DFT results

| Formula | Symmetry | Theory | Formation energy [eV per atom] |
|---|---|---|---|
| MgBePH | P3m1 | DFT (PBEsol) | -0.35 |